DFT results

| formula | system | method | remark | core-level Zn 2p3/2 binding energy (from the vacuum level of the adsorbate-free surface, calibrated to one measured line) [eV] |
|---|---|---|---|---|
| hydroxylated wurtzite ZnO(0001) surface with 5.6 OH per nm² in bridge sites | surface Zn atom (bonded to 3 O, and to Cl of the adsorbate; 1.4 Å below the adsorbate-free surface's top heavy atom) beside the adsorbed product of the step O-H* + AlCl3 → O-AlCl2* + HCl, θ = 0.92 nm⁻² | HSE06 ΔSCF on r²SCAN+rVV10 geometries | its lab check passed, but had no case like this; the slab has an unscreened polarization field; the slab's own field lowers the top's lines by roughly 0.2 eV against the substrate's; its calibration, in a metal, may not carry over; the product may have lower forms | 1024.55 |
| bare a-InGaZnO4 | surface Zn atom (bonded to 3 O, and to N of the adsorbate; 1.6 Å below the adsorbate-free surface's top heavy atom) beside intact adsorbed Sn(NMe2)4, θ = 0.86 nm⁻² | r²SCAN ΔSCF on r²SCAN+rVV10 geometries | its lab check passed, but had no case like this; one small patch, and a learned potential made the glass; its calibration, in a metal, may not carry over | 1027.47 |